{"formula": "bare Ir(111)", "case": "ordered monolayer of the alkyne C12H5F17 (R-C≡CH → RCC* + ½ H2, R = 1H,1H,2H,2H-perfluorodecyl), 2.24 molecules per nm², 1 per cell", "xc": "BEEF-vdW on rev-vdW-DF2 geometries", "remark": "not checked against measurements", "φ (uncoated substrate) [eV]": 5.72}
{"formula": "bare RuO2(110)", "case": "ordered monolayer of the thiol C8H18S (R-SH → RS* + H*, R = octyl, H* on a surface anion), 2.55 molecules per nm², 1 per cell", "xc": "optB88-vdW on rev-vdW-DF2 geometries", "remark": "not checked against measurements; r2SCAN+rVV10's magnetism here may be an artefact; noisy by about 0.05 eV", "φ (uncoated substrate) [eV]": 5.75}
{"formula": "clean Cu(100)", "case": "ordered monolayer of the thiol C11H22S (R-SH → RS* + ½ H2, R = undec-10-enyl), Γ = 3.94 molecules nm⁻², 1/cell", "xc": "rev-vdW-DF2", "remark": "not checked against measurements", "φ (uncoated substrate) [eV]": 4.82}
{"formula": "clean Ag(111)", "case": "ordered monolayer of the phosphonic acid C11H26NO3P (R-PO(OH)2 → RPO3H* + ½ H2, R = 11-aminoundecyl), Γ = 3.97 molecules nm⁻², 2/cell", "xc": "optB88-vdW on rev-vdW-DF2 geometries", "remark": "not checked against measurements; noisy by about 0.05 eV", "φ (uncoated substrate) [eV]": 4.81}
{"formula": "clean Pt(111)", "case": "ordered monolayer of the carboxylic acid C12H25NO2 (R-COOH → RCOO* + ½ H2, R = 11-aminoundecyl), Γ = 5 molecules nm⁻², 1/cell", "xc": "optB88-vdW on rev-vdW-DF2 geometries", "remark": "not checked against measurements; noisy by about 0.05 eV", "φ (uncoated substrate) [eV]": 5.99}
{"formula": "clean Al(111)", "case": "ordered monolayer of C6H6O (R-OH → RO* + ½ H2, R = phenyl), Γ = 4.84 molecules nm⁻², 2/cell", "xc": "r2SCAN+rVV10 on rev-vdW-DF2 geometries", "remark": "not checked against measurements", "φ (uncoated substrate) [eV]": 4.16}
{"formula": "clean Rh(111)", "case": "ordered monolayer of the carboxylic acid C8H8O2 (R-COOH → RCOO* + ½ H2, R = benzyl), Γ = 4.02 molecules nm⁻², 2/cell", "xc": "optB88-vdW on rev-vdW-DF2 geometries", "remark": "not checked against measurements; noisy by about 0.05 eV", "φ (uncoated substrate) [eV]": 5.45}
{"formula": "clean Ti(0001)", "case": "ordered monolayer of the thiol C12H26S (R-SH → RS* + ½ H2, R = dodecyl), Γ = 5.39 molecules nm⁻², 2/cell", "xc": "r2SCAN+rVV10 on rev-vdW-DF2 geometries", "remark": "not checked against measurements; r2SCAN+rVV10's magnetism here may be an artefact", "φ (uncoated substrate) [eV]": 4.62}